Calculated properties

According to r2SCAN+rVV10, Rb3BS3 in #14 has a density ρ of 2.97 g/cm3, an E_hull (compound itself excluded from the hull) of -126 meV atom⁻¹ and an atomization energy per atom of 3.81 eV per atom.
According to r2SCAN, Si: silicon with 1 P and 2 Sb added, and 4 Si removed, in charge state +2, structure cde054 has a ΔE vs. initial structure of -0.46 eV.
According to r2SCAN, Rh3Be2Ge in #164 has a density ρ of 9.45 g/cm3, an E_hull (compound itself excluded from the hull) of -10 meV atom⁻¹, an atomization energy per atom of 5.31 eV per atom and a density of states at the Fermi level of 0.17 per eV per atom.
At the r2SCAN+rVV10 level, lithium permanganate in #63 shows an E_f of -1.53 eV per atom.